Simulation summary

| crystal | space group | system | functional | remark | result |
|---|---|---|---|---|---|
| hexagonal CsVI$_{3}$ | P6$_{3}$/mmc | neutral vanadium monovacancy, 30-atom supercell | PBEsol+DMFT | not the ground state | largest long-lived d-shell local moment in the paramagnetic state 3.029 Bohr magnetons; maximum instantaneous local moment of a d shell 3.136 Bohr magnetons |
| tetragonal Co$_{2}$ZnGe | P4/mmm | Ni substitutional on Co, on 1 of 16 sublattice sites | PBEsol+DMFT | - | largest long-lived d-shell local moment in the paramagnetic state 0.227 Bohr magnetons; maximum instantaneous local moment of a d shell 1.353 Bohr magnetons |
| ScNiP | Pnma | (100) surface, 6.3 Å film | PBEsol+DMFT | - | largest long-lived d-shell local moment in the paramagnetic state 0.081 Bohr magnetons; maximum instantaneous local moment of a d shell 0.998 Bohr magnetons; ratio of the quasiparticle effective mass to the band mass 1.102 |
| tetragonal VMoNi$_{12}$InGa | I4mm | - | PBEsol+DMFT | - | largest long-lived d-shell local moment in the paramagnetic state 0.325 Bohr magnetons; maximum instantaneous local moment of a d shell 1.904 Bohr magnetons; ratio of the quasiparticle effective mass to the band mass 1.395 |
| monoclinic Li$_{2}$MnI$_{5}$ | Cm | - | PBEsol+DMFT | - | largest long-lived d-shell local moment in the paramagnetic state 4.354 Bohr magnetons; maximum instantaneous local moment of a d shell 4.431 Bohr magnetons |
| rhombohedral TiTaV$_{2}$O$_{6}$ | R3 | neutral Ta-on-vanadium antisite (site 1 of 2), 40-atom supercell | PBEsol+DMFT | - | largest long-lived d-shell local moment in the paramagnetic state 2.534 Bohr magnetons; maximum instantaneous local moment of a d shell 2.735 Bohr magnetons |
| rhombohedral CoPtNi$_{3}$ (11$\bar{2}$0) | R3m | d$_{slab}$ = 3.9 Å | PBEsol+DMFT | - | largest long-lived d-shell local moment in the paramagnetic state 1.614 Bohr magnetons; maximum instantaneous local moment of a d shell 1.884 Bohr magnetons; ratio of the quasiparticle effective mass to the band mass 3.719 |
| ZnVO3 | Cmcm | - | PBEsol+DMFT | - | largest long-lived d-shell local moment in the paramagnetic state 1.013 Bohr magnetons; maximum instantaneous local moment of a d shell 1.590 Bohr magnetons |
| L10 CoPt | - | In substitutional on Pt, with 6.25% indium | PBEsol+DMFT | - | largest long-lived d-shell local moment in the paramagnetic state 1.429 Bohr magnetons; maximum instantaneous local moment of a d shell 1.855 Bohr magnetons |
| Ba2LaCo2TaO8 | P4/mmm | neutral La-on-Ba antisite, 28-atom cell | PBEsol+DMFT | - | largest long-lived d-shell local moment in the paramagnetic state 2.864 Bohr magnetons; maximum instantaneous local moment of a d shell 2.905 Bohr magnetons |
| MoVS4 | - | sheet | PBEsol+DMFT | - | largest long-lived d-shell local moment in the paramagnetic state 0.297 Bohr magnetons; maximum instantaneous local moment of a d shell 1.791 Bohr magnetons |
| tetragonal FeCoPt$_{2}$ (100) | I4/mmm | d$_{slab}$ = 7.5 Å | PBEsol+DMFT | - | largest long-lived d-shell local moment in the paramagnetic state 2.890 Bohr magnetons; maximum instantaneous local moment of a d shell 3.021 Bohr magnetons |